Calculated properties

C3H3N7S3 in P-1, #2 was studied in rVV10 (remark: doubtful), where its hole eff. mass (directional harmonic avg.) equals 5.841 m_e.